Within r2SCAN shifted to the HSE06 gap, monoclinic NaCu(SO4)F (space group C2/c) is found to have an index of refraction at 8° to the a-axis for a wavelength of 589 nm of 1.56, a RI at 589 nm (along b) of 1.67 and a refractive index at 589 nm nearly normal to the ab plane of 1.68.